Calculated properties

| Formula | Space group | System | Method | Surface energy [J/m²] |
|---|---|---|---|---|
| monoclinic BaCaCoN2 | C2/m | (001) surface | DFT (r2SCAN) | 0.47 |